## hydroxylated hexagonal La2O3(0001) (10.0 OH/nm²), N atom (in C12H29N3Ta; bonded to 2 C and Ta; one of 2 alike) of the adsorbed product of the step O-H* + Ta(NtBu)(NEt2)3 → O-Ta(NtBu)(NEt2)2* + HNEt2, surface coverage 0.83 nm⁻²
PBEsol ΔSCF on r2SCAN+rVV10 geometries results
remark: its lab check passed, but had no case like this; one of several forms of this termination; the surface is metastable, as it has a lower form; the product may have lower forms; a little less sure, as it converged slowly
N 1s core-level binding energy (CLBE, from the surface's pre-adsorption vacuum level, aligned to one measured peak): 401.40 eV

## single adsorbed tantalum atom on (110)-oriented molybdenum strained 1.5% in biaxial tension
r2SCAN+rVV10 results
remark: this method missed its lab check on metal adatoms
ΔE_ads from the free atom (negative = exothermic): -7.110 eV

## amorphous indium gallium zinc oxide with an atomic ratio of In:Ga:Zn = 2:1:2, Ga atom (bonded to 5 O; 3.79 Å from the defect) at an O vacancy with one H 2.3 Å away (charge -1; as H on metal; the missing O was bonded to 2 In and 1 Zn; the metals nearest to the vacant site are In at 1.6 Å, In at 1.8 Å, Zn at 2.3 Å, Zn at 2.8 Å and Zn at 3.3 Å)
HSE06 on r2SCAN geometries results
remark: such values missed their lab check; a learned potential made the glass; metals trap two of the electrons, and in HSE06 such forms are almost never as stable as charge +1
⁷¹Ga NMR quadrupolar coupling parameter C_Q: -19.5 MHz

## (0001) LaF3 surface, reaction La* + 3 F* + 2 CH3SH(g) → La vacancy + LaF(SCH3)2(g) + 2 HF(g) at a top La atom (originally bonded to 9 F), simulation cell with a 1.33 nm² cross-section parallel to the surface
HSE06-D3(BJ)//r2SCAN+rVV10 results
remark: r2SCAN+rVV10 missed its lab check on which materials etch
overall reaction energy per atom removed: 7.54 eV

## alpha-quartz SiO2, Li_i–Mg_Si complex, μ_tot(q = 0) = 1 μB, μ_tot(q = -1) = 0 μB
DD-r2SCAN results
remark: such values missed their lab check
Franck–Condon shift dFC in charge state 0, from the geometry of charge state -1: 1.53 eV
SHR in charge state 0, from the geometry of charge state -1: 30
effective phonon frequency ħΩ for charge state 0 in the 0/-1 configuration coordinate diagram: 45 meV
Franck–Condon shift dFC in charge state -1, from the geometry of charge state 0: 1.63 eV
SHR in charge state -1, from the geometry of charge state 0: 28
effective phonon frequency ħΩ for charge state -1 in the 0/-1 configuration coordinate diagram: 52 meV

## interstitial Au in amorphous Si3N4, in charge state +1, mean value across supercells
r2SCAN+rVV10 on r2SCAN geometries results
remark: not checked against measurements; a learned potential made the glass; the guest binds to a flaw of the glass in some cells; a lower path may be missing
ΔE‡ for 10 Å migration from the lowest-energy site: 3.88 eV

## Ga-Zn-O in the amorphous phase (Ga:Zn at. ratio 1:5), O atom (of a hydroxyl; neighbours Zn at 2.01 Å (which has 4 O), Zn at 2.01 Å (4 O), Zn at 2.04 Å (4 O); H at 0.977 Å; 0.98 Å from the defect) at interstitial H (charge +1; as a hydroxyl; nearest metals Zn at 2.4 Å, Zn at 2.5 Å, Zn at 2.6 Å, Zn at 2.6 Å and Ga at 2.8 Å)
r2SCAN with half a core hole results
remark: such values missed their lab check; a learned potential made the glass
chemical shift of the O K absorption edge onset vs. the same atom with the defect absent: 2.41 eV
O K-edge absorption centroid shift relative to the same atom without the defect: 1.18 eV

## Si(100)-(2×1), with one Cl on each dimer atom, etch step (*Si)2(*SiCl)SiCl → the surface without it + SiCl2(g) (SiCl2 leaving, with its neighbour's Cl; doped with As; As in place of a subsurface Si, two bonds from the site), 1.18 nm² cell
HSE06-D3(BJ)//r2SCAN+rVV10 results
remark: for the first to leave a perfect terrace; for very heavy doping, and the dopant's effect is uncertain by about 0.1 eV; its electronic state is in doubt; its k-points omit Γ, so the gap may be too wide
calculated HOMO–LUMO gap of the thin slab after the step (including surface states, any gaseous product removed): 0.43 eV
vacuum-referenced energy of the slab's highest occupied state after reaction and desorption of any volatile product: -5.59 eV
lowest unoccupied energy level of the slab relative to vacuum after the reaction step and removal of any gaseous product: -5.16 eV

## amorphous In-Zn oxide (In:Zn = 1:3), O atom (bonded to 3 In and 1 Zn; 3.50 Å from the defect) at an O vacancy holding one H (charge -1; as H on metal; the missing O was bonded to 3 In and 1 Zn; nearest metals In at 1.6 Å, In at 2.0 Å, Zn at 2.3 Å, In at 2.7 Å and In at 3.6 Å)
r²SCAN results
remark: such values missed their lab check; a learned potential made the glass; it may ionize in a larger cell; metals trap two of the electrons, and in HSE06 such forms are almost never as stable as charge +1
¹⁷O C_Q: -1.89 MHz
EFG asymmetry parameter η: 0.51

## β-Si3N4(10-10) with 4.5 NH2 and 4.5 NH per nm², etch step (*N)2SiF2 + H2O(g) → (*N)SiF2(OH) + *NH (H2O breaking the Si-N back bond; once the site has reacted with 1 HF), 1.32 nm² cell
RPBE//r2SCAN+rVV10 results
remark: r2SCAN+rVV10 missed its lab check on barriers; a lower path may exist
ΔE‡ relative to the adsorbed reactants: 1.99 eV
TS energy relative to isolated reactants: 1.70 eV
Ea (reverse): 1.54 eV

## tausonite (TiSrO3), Ir_Sr defect
G₀W₀@r2SCAN + r2SCAN relaxation energies results
remark: spin-orbit coupling matters here, and is left out; less sure for a partly filled d or f shell; a charge may not be stable; the host's gap is unsure; not converged with the cell's size; not checked against measurements
(3+/2+) defect level above the top of the valence band: 1.19 eV
(2+/+) defect level above the top of the valence band: 1.40 eV

## RhSi [Pnma], free-standing 0.77 nm thick (010) film, 5 atomic layers, 300 K, current along [100]
PBEsol + non-self-consistent spin-orbit coupling on rescaled r2SCAN geometries results
remark: not checked against measurements; functionals differ widely on its moments
Sharvin conductance per unit width: 3.07 G₀/nm
Sharvin conductance per unit area: 0.309 ×10¹⁵ S/m²
ballistic conductance per area normalized to the bulk value: 2.62
conductivity ratio σ/σ_bulk assuming equal, constant relaxation times: 3.20

## gaseous TaF5(CO), name: carbonylpentafluorotantalum
binary-encounter-Bethe (BEB) theory on Hartree-Fock orbitals with an ωB97M-V threshold results
remark: not checked against measurements; its ionization threshold is unsure
Maxwellian electron-impact ionization rate coefficient at Te = 2 eV: 9.4e-18 m³/s
Maxwellian electron-impact ionization rate coefficient at Te = 3 eV: 2.2e-16 m³/s
Maxwellian electron-impact ionization rate coefficient at Te = 5 eV: 3.3e-15 m³/s

## 4H-SiC, Ga_Si–Cl_C complex, 4H phase, charge state +2, on the C site coordinated by 4 Si at 1.89 Å and the Si site coordinated by 4 C at 1.89 to 1.90 Å
r²SCAN results
average net Bader charge of 3 carbon atoms at a distance of 4.1 Å from the defect centre: -2.77 e

## monoclinic Ga2O3, V_Ga–Zr_Ga complex, on a 4-coordinated Ga (⟨Ga–O⟩ = 1.84 Å) and a 6-coordinated Ga (⟨Ga–O⟩ = 2.00 Å), M = 1 μB (q = -1) and 0 μB (q = -2), metastable structure at q = -1, -2
HISS results
remark: one charge is never the lowest (negative U); such values missed their lab check
vertical emission energy for radiative electron capture at charge state -1: 1.19 eV
Franck-Condon photoionization energy for electron release from charge -2: 4.00 eV

## amorphous indium gallium zinc oxide with an atomic ratio of In:Ga:Zn = 1:1:4, O atom (bonded to 1 In, 2 Ga and 1 Zn; 3.49 Å from the defect) at interstitial H (charge -1; as a hydroxyl; nearest metals Ga at 2.5 Å, Zn at 2.6 Å, Zn at 2.6 Å, Zn at 2.9 Å and Ga at 2.9 Å)
LAK on r2SCAN geometries results
remark: such values missed their lab check; a learned potential made the glass; it may ionize in a larger cell; metals trap two of the electrons, and in HSE06 such forms are almost never as stable as charge +1
¹⁷O C_Q: 2.43 MHz

## metal-insulator-metal stack of monoclinic (010) HfO2 with (001) TiN electrodes and an additional oxygen dose of 7.5 × 10¹⁴ atoms/cm², Ti on Hf's site (2.9 Å into the monoclinic HfO2(010) from the electrode's outer plane; nearest its centre are Ti at 0.0 Å, O at 1.9 Å and O at 1.9 Å) in a stack
PBEsol on r2SCAN geometries results
remark: atoms' shifts narrowly missed their lab check; one small model of the interface
defect-induced initial-state O 1s binding-energy shift for one atom 1.9 Å from the defect center (lower-valued of 2 site types at that distance): 0.11 eV
mean initial-state O 1s core-level shift (CLS) in binding energy due to the defect for 2 atoms at 1.9 Å from its centre (higher in value of 2 inequivalent sets there): 0.23 eV
defect-induced initial-state O 1s binding-energy shift for one atom 2.0 Å from the defect center (lower-valued of 2 site types at that distance): -0.04 eV
defect-induced O 1s XPS binding energy shift in the initial-state approximation for the one atom of the higher-valued of 2 types located 2.0 Å from the center of the defect: 0.04 eV
defect-induced initial-state O 1s CLS of a single atom at 2.1 Å from the centre of the defect: 0.18 eV
defect-induced initial-state O 1s CLS of a single atom at 2.8 Å from the centre of the defect: -0.23 eV

## pristine cobalt (0001) substrate, surface Co atom (bonded to 9 Co, and to Cl and Ta of the adsorbate; 0.1 Å above the adsorbate-free surface's top heavy atom) beside the adsorbed product of the step TaCl5 → TaCl4* + Cl*, surface coverage 1.19 nm⁻²
PBEsol ΔSCF on r2SCAN+rVV10 geometries results
remark: its lab check passed, but had no case like this; its calibration, in a metal, may not carry over; the product may have lower forms; about the mean of a spin-split line
BE(Co 2p3/2) relative to the Fermi edge with single-line experimental calibration: 778.18 eV

## monoclinic HfO2 [P2_1/c, no. 14], Si_Hf–Ca_Hf complex, charge -1, spin 1/2, about C1 symmetry, nucleus: Ca with 7 O at 2.19 to 2.78 Å, part of the defect, 2.78 Å from the atom with the most spin
HSE06 results
remark: this charge is never the stable one; the isotropic part lacks core polarization
Ca-43 hyperfine principal value with the smallest modulus: -1.00 MHz
Ca-43 hyperfine principal value with the intermediate modulus: -1.01 MHz
largest-magnitude principal value of the ⁴³Ca hyperfine tensor: -2.31 MHz

## *WCl3 → *WCl2 + *Cl over W(110)
RPBE//rev-vdW-DF2 results
remark: the saddle is mainly another motion than the bond's breaking
activation energy from the adsorbed reactant: 0.56 eV

## reaction NiCp2* → Ni(cyclo[CCHCHCHCH])(Cp)* + H* on Al-terminated Ni2Al3(10-11)
rev-vdW-DF2 results
remark: this method missed its lab check
activation energy from the adsorbed reactant: 1.35 eV
Ea,app (from the gas-phase reactant): -0.55 eV

## amorphous indium gallium zinc oxide with an atomic ratio of In:Ga:Zn = 5:1:3, O atom (bonded to 2 In and 1 Zn; 3.90 Å from the defect) at an O vacancy (charge 0; the missing O was bonded to 1 In, 1 Ga and 1 Zn; nearest metals Ga at 1.4 Å, Zn at 1.6 Å, In at 2.1 Å, Zn at 3.3 Å and Zn at 3.4 Å)
r²SCAN results
remark: such values missed their lab check; a learned potential made the glass
¹⁷O C_Q: 4.10 MHz
EFG asymmetry parameter η: 0.18

## O vacancy with added N near the interface of SiO2 on the polar faces of 4H-SiC, d = 0.7 Å into a-SiO2 from interface 2, 4H-SiC(000-1) C face / a-SiO2
r²SCAN results
remark: one site in one model; shallow levels aren't counted
stable charge state at the VBM of 4H-SiC: 1 e
most stable charge state when EF lies at the CBM of 4H-SiC: -1 e

## Mo(OH)Cl4* + H* -> MoCl4* + H2O* step on the Si-terminated Mo5Si3(110) slab
harmonic transition-state theory on optB88-vdW//rev-vdW-DF2 results
remark: the same calculation in rev-vdW-DF2 missed its lab check on barriers; a bond is so stretched that an adsorbate may be little more than its pieces; the barrier may be far too high, as the path may not begin at the reactant's lowest pose; only an estimate, as no saddle converged; further bonds break past the saddle
log10(k_rev/s⁻¹) at 300 °C, per site at unit coverages: 3.9

## monoclinic ZrO2 [P2_1/c, no. 14], F_i–Hf_Zr complex, charge -1, atom: O with 2 Zr at 2.07 Å, 1 Hf at 2.13 Å and 1 F at 2.45 Å, 2.1 Å from the defect
PBEsol ΔSCF on r2SCAN geometries results
remark: such values missed their lab check
ΔEB(O 1s) relative to the same site in the perfect lattice: -0.25 eV
O 1s core-level binding energy shift relative to the average over O sites in the perfect crystal: -0.47 eV

## SiH3SiHSiH3 adsorbate on Ni/Si-terminated NiSi(111) with a preadsorbed iPr-amd density of 1.3 nm⁻², 1.54 nm² cell, iPr-amd: N,N'-diisopropylacetamidinate
r2SCAN+rVV10//rev-vdW-DF2 results
remark: the same calculation in rev-vdW-DF2 missed its lab check on clean surfaces; an adsorbed state may be short-lived
reaction energy of formation from gaseous SiH4 and gaseous H2: -1.08 eV

## acid hydrolysis of the Si–O bond in the SiGe cluster model SiH(GeH3)2-OH by aqueous H3O⁺, 3 added explicit waters, c(etchant) = 1 mol/L, along the associative path
r2SCAN-D4/SMD//B3LYP-D4 results
remark: this method missed its lab check; probably too high, as the hydronium must stay beside the bond
Δ‡G at 25 °C (greatest increase from the reactants or any preceding local minimum): 55.7 kJ mol⁻¹
log10 of the Eyring rate constant per bond (s⁻¹) at 25 °C and 1 M etchant: 3.0

## Cl-terminated Si0.5Ge0.5(100)-(2×1) (one Cl per dimer atom), recoil ejection of GeCl from the surface, kick 50° from the outward normal at a random open azimuth to the group GeCl as a whole, which has 2 Ge-Ge and 1 Ge-Si bonds to the surface and whose Ge lies 2.05 Å below the highest atom, 1.22 nm² cell at 0 K, one trajectory after a recoil of 8.153 eV
r2SCAN molecular dynamics results
m(GeCl) within the atomic spheres at t = 22.01 fs: 0.00 μB
m(GeCl) within the atomic spheres at t = 48.74 fs: 0.00 μB
m(GeCl) within the atomic spheres at t = 77.84 fs: 0.14 μB
m(GeCl) within the atomic spheres at t = 111.41 fs: 0.13 μB
m(GeCl) within the atomic spheres at t = 149.15 fs: 0.09 μB
m(GeCl) within the atomic spheres at t = 180.83 fs: 0.06 μB

## CoSi [P213], Br migration by the interstitial mechanism, on the way Br takes a site of Co and pushes that atom out, at the highest saddle for diffusion in three dimensions, Br next to 2 Co and 3 Si, host Co/Si displaced off the lattice sites
r²SCAN results
remark: rough, from a coarse k-mesh
relaxation volume: 31.4 Å³

## cubic AlNi [Pm-3m, no. 221], Nb_Ni defect, chemical-potential range limited by precipitation of the pure elements or by vacancies forming spontaneously, without other compounds as competing phases
RPBE on r2SCAN geometries results
remark: not checked against measurements
solution energy of Nb under Ni-rich conditions, relative to bulk Nb: 2.39 eV
solution energy of Nb under Al-rich conditions, relative to bulk Nb: 1.35 eV

## an extra O atom in amorphous Ru50Ti50, in one cell, at the highest saddle of the easiest endless path, with nearby atoms Ti 1.91, Ti 1.96, Ti 2.04, Ru 2.13 Å away, without zero-point energy
RPBE on rescaled r2SCAN geometries results
remark: not checked against measurements; for H in metallic glasses such barriers are mostly above the measured ones; a learned potential made the glass
Ea,perm (per atom, vs. triplet O2 gas): -2.31 eV
activation energy for diffusion: 1.40 eV

## cubic ordered Mg0.75Cd0.25Te [P-43m, no. 215], Sr_Mg defect, chemically ordered alloy
r2SCAN+rVV10 results
remark: this charge state isn't settled
nearest-neighbour distance dNN of Sr (neighbour: Te), charge +1: 3.14 Å
strontium displacement from the lattice site in the +1 charge state: 0.35 Å